DFT results

Within DFT (PBEsol), substitutional Cu on Ni sites at the (111) twin boundary of MnP-type NiSi (one segregated atom for every 1.14 nm² of boundary) (remark: not checked against measurements) is found to have a segregation energy at the most stable site, relative to a substitutional site in bulk NiSi (negative = favorable segregation) of -0.52 eV.